PBEsol gives a (110) film of SiS2 (about 10 Å thick) an IP of 6.75 eV.
r2SCAN predicts that the (010) monoclinic Na₃ScCl₆ surface (space group P2₁/c) (7.2 Å film) has an IP of 7.37 eV.
HSE06@PBE predicts that the (112̄0) rhombohedral GeTe surface (12.7 Å film) has an IP of 4.98 eV.
HSE06 gives a nanosheet of In₃GaSeS₃ (remark: doubtful) an IP of 6.82 eV.
PBE+D4 gives a sheet of BP an IP of 5.31 eV.
HSE06 predicts that the (010) monoclinic AgAlSSe surface (space group Cc) (12.2 Å film) has an IP of 6.47 eV.
PBE predicts that the (112̄0) rhombohedral SrSnSe₂ surface (space group R3̄m) (4.4 Å film) has an IP of 4.46 eV.
PBE predicts that a nanosheet of rhombohedral InGaSe₂ (space group R3m) (3 layers) (remark: doubtful) has an IP of 5.66 eV.
r2SCAN predicts that the (0001) alpha-quartz SiO₂ surface (space group P3₂21) (5.5 Å film) has an IP of 8.60 eV. Experimentally, SiO2 (amorphous) has an ionisation energy of 9.4 eV.
PBEsol predicts that a nanosheet of trigonal PbBrI (space group P3m1) (1 layer) (remark: doubtful) has an IP of 6.36 eV.
r2SCAN gives the (001) scheelite-type AgReO₄ surface (5.7 Å film) an IP of 7.32 eV.
r2SCAN predicts that a sheet of MgIn2Se4 (space group R-3m) (2 layers) has an IP of 5.61 eV.